Calculated properties

According to a mean-field microkinetic model on RPBE//rev-vdW-DF2 (worse than guessing on published processes), the thermal Ir ALD process (precursor: 1-ethylcyclopentadienyl-1,3-cyclohexadieneiridium(I), reactant: N₂H₄, substrate: Ir(111)) (doses: 10 Pa for 2 s then 100 Pa for 10 s, with 5 s purges, chd: 1,3-cyclohexadiene) (remark: this model missed its lab check; the model has no sink for the precursor's carbon, so any that stays limits growth; no growth of Ir; that may be false, as this functional puts deposition too far uphill) has a net per-cycle Ir growth at 100 °C of 0.00 atoms/nm², a net per-cycle Ir growth at 200 °C of 0.00 atoms/nm², a net per-cycle Ir growth at 300 °C of 0.00 atoms/nm² and a net per-cycle Ir growth at 400 °C of 0.00 atoms/nm².
At the a mean-field microkinetic model on rev-vdW-DF2 (worse than guessing on published processes) level, the IrCl(CO)₃/SiH₂Cl₂ thermal ALD process for IrSi on Si-terminated IrSi(011) (b < a < c) (doses: 10 Pa for 2 s then 100 Pa for 10 s, with 5 s purges) (remark: this model missed its lab check; growth from the precursor alone may be false; the model has no sink for the precursor's carbon, so any that stays limits growth; some by-products' volatility is assumed; saturation is unsure, as dense layers rebuild the surface; unlimited, CVD-like growth from an endless supply of gas, off the film's composition; the amount may depend on the film's assumed reach) shows a net per-cycle Ir growth at 400 °C of 66 atoms/nm² and a net per-cycle Si growth at 400 °C of 110 atoms/nm².